{"compound": "aqueous conversion of [Ni(C2O4)(OH)(H2O)3]⁻ (octahedral, triplet, ligand bound by 2 carboxyl O) to [Ni(C2O4)(OH)(H2O)2]⁻ (square pyramidal, triplet, ligand bound by 2 carboxyl O)", "system": "balanced by liquid water; ligand, in any protonation state: oxalate", "method": "r2SCAN-D4/SMD//B3LYP-D4 with no outer waters", "remark": "not checked against measurements", "standard Gibbs free energy change at 25 °C [kJ mol⁻¹]": 15.6}
{"compound": "aqueous conversion of [WO2Cl(OH)2(H2O)]⁻ (distorted octahedral, singlet) to [WO2Cl(OH)2]⁻ (square pyramidal, singlet)", "system": "any H2O consumed or released counted as liquid water", "method": "LC-ωPBE-D3(BJ)/SMD//B3LYP-D4 with no outer waters", "remark": "not checked against measurements", "standard Gibbs free energy change at 25 °C [kJ mol⁻¹]": -0.6}
{"compound": "aqueous conversion of [Zr(C6H5O7)(OH)(H2O)4] (square antiprismatic, singlet, ligand bound by 1 alcohol O and 2 carboxyl O, protonated at carboxyl O) to [Zr(C6H5O7)(OH)(H2O)3] (capped octahedral, singlet, ligand bound by 1 alcohol O and 2 carboxyl O, protonated at carboxyl O)", "system": "balanced by liquid water; ligand, in any protonation state: citrate", "method": "r2SCAN-D4/SMD//B3LYP-D4 with no outer waters", "remark": "not checked against measurements", "standard Gibbs free energy change at 25 °C [kJ mol⁻¹]": -3.9}
{"compound": "the aqueous conversion of [Fe(C4H4O6)(H2O)3] (octahedral, quintet, ligand bound by 1 alcohol OH and 2 carboxyl O, protonated at alcohol O and coordinated alcohol O) to [Fe(C4H4O6)(H2O)4] (octahedral, quintet, ligand bound by 2 carboxyl O, protonated at alcohol O ×2)", "system": "balanced by liquid water; ligand, in any protonation state: L-tartrate", "method": "LC-ωPBE-D3(BJ)/SMD//B3LYP-D4 with no outer waters", "remark": "not checked against measurements", "standard Gibbs free energy change at 25 °C [kJ mol⁻¹]": 16.3}